Simulation summary

r2SCAN on HSE06 geometries predicts that N on As's site next to O on As's site in zinc-blende GaAs (F-43m) (charge 0, spin 1/2, about Cs symmetry, nucleus: As with 4 Ga at 2.45 to 2.48 Å, 5.65 Å from the atom with the most spin) (remark: this charge is never the stable one; the isotropic part lacks core polarization; in a test radical the isotropic part was over 25% off the all-electron value) has an isotropic ⁷⁵As hyperfine coupling a of 31.5 MHz and an axial ⁷⁵As hyperfine coupling b (A∥ = a + 2b) of 5.95 MHz.